La2Al3Ge [Pmm2] by DFT (r2SCAN) -> field gradient Vzz (Ge) -3.48 ×10²¹ V/m², field gradient's asymmetry (Ge) 0.52, quadrupole coupling size (Ge) 16.5 MHz, highest NQR line (Ge) 2.69 MHz